DFT results

Within r2SCAN, CrMo$_{4}$Nb in P4/mmm is found to have a unscreened plasma energy of free electrons of 6.02 eV, a least unscreened plasma energy over polarisations of 5.53 eV, a lowest plasmon of 11.07 eV, a plasmonic quality −ε1/ε2 at 633 nm of 0.08, a sunlight absorbed by an opaque piece of 34 % and a daylight through a 10 nm film of 14 %. Within r2SCAN, Ca2ScPt2 in C2/c is found to have a unscreened plasma energy of free electrons of 3.02 eV, a least unscreened plasma energy over polarisations of 2.49 eV, a lowest plasmon of 11.01 eV, a plasmonic quality −ε1/ε2 at 633 nm of 0.55, a sunlight absorbed by an opaque piece of 43 % and a daylight through a 10 nm film of 43 %. Within r2SCAN, Al$_{4}$Au$_{5}$ in Immm is found to have a unscreened plasma energy of free electrons of 5.67 eV, a least unscreened plasma energy over polarisations of 4.45 eV, a lowest plasmon of 16.06 eV, a plasmonic quality −ε1/ε2 at 633 nm of 0.50, a sunlight absorbed by an opaque piece of 29 % and a daylight through a 10 nm film of 16 %. Within r2SCAN, Ag$_{8}$AuIn$_{2}$ in C2/m is found to have a unscreened plasma energy of free electrons of 7.29 eV, a least unscreened plasma energy over polarisations of 7.08 eV, a plasmonic quality −ε1/ε2 at 633 nm of 1.7, a sunlight absorbed by an opaque piece of 17 %, a daylight through a 10 nm film of 33 % and a width of hyperbolic range of 0.00 eV. Within r2SCAN, Fe$_{2}$MnNNi in P4/mmm is found to have a unscreened plasma energy of free electrons of 3.28 eV, a least unscreened plasma energy over polarisations of 3.10 eV, a lowest plasmon of 12.71 eV, a sunlight absorbed by an opaque piece of 49 %, a daylight through a 10 nm film of 27 % and a width of hyperbolic range of 0.00 eV. Within r2SCAN, MoPtTi$_{2}$ in P4/mmm is found to have a unscreened plasma energy of free electrons of 5.04 eV, a least unscreened plasma energy over polarisations of 4.24 eV, a lowest plasmon of 11.22 eV, a plasmonic quality −ε1/ε2 at 633 nm of 0.24, a sunlight absorbed by an opaque piece of 37 % and a daylight through a 10 nm film of 15 %. Within r2SCAN, Ni2In-type H$_{2}$Yb is found to have a unscreened plasma energy of free electrons of 1.67 eV, a least unscreened plasma energy over polarisations of 1.39 eV, a lowest plasmon of 11.82 eV, an interband onset of 0.35 eV, a sunlight absorbed by an opaque piece of 67 % and a daylight through a 10 nm film of 47 %. Within r²SCAN+rVV10, KLiSe$_{2}$ in I-42d is found to have a unscreened plasma energy of free electrons of 3.56 eV, a least unscreened plasma energy over polarisations of 0.03 eV, a lowest plasmon of 2.19 eV, a width of clear window above plasmon of 0.52 eV, a sunlight absorbed by an opaque piece of 53 % and a daylight through a 10 nm film of 96 %. PdPtZn2 in Fm-3m was studied in r2SCAN, where its unscreened plasma energy of free electrons equals 7.15 eV, its lowest plasmon equals 18.32 eV, its plasmonic quality −ε1/ε2 at 633 nm equals 0.57, its sunlight absorbed by an opaque piece equals 30 %, its daylight through a 10 nm film equals 37 % and its mean interband ε2 from 800 to 2500 nm equals 22. ScNiPtSn in F-43m was studied in r2SCAN, where its unscreened plasma energy of free electrons equals 4.56 eV, its lowest plasmon equals 13.63 eV, its plasmonic quality −ε1/ε2 at 633 nm equals 0.06, its sunlight absorbed by an opaque piece equals 46 %, its daylight through a 10 nm film equals 34 % and its mean interband ε2 from 800 to 2500 nm equals 27. Within r2SCAN, Ga$_{4}$Ru$_{5}$Sc in P4/mmm is found to have a unscreened plasma energy of free electrons of 5.98 eV, a least unscreened plasma energy over polarisations of 4.91 eV, a lowest plasmon of 20.23 eV, a sunlight absorbed by an opaque piece of 39 %, a daylight through a 10 nm film of 40 % and a width of hyperbolic range of 0.00 eV. Within r2SCAN, Ag$_{3}$RuY$_{4}$ in P4/mmm is found to have a unscreened plasma energy of free electrons of 4.65 eV, a least unscreened plasma energy over polarisations of 4.47 eV, a lowest plasmon of 11.51 eV, a plasmonic quality −ε1/ε2 at 633 nm of 0.22, a sunlight absorbed by an opaque piece of 41 % and a daylight through a 10 nm film of 40 %.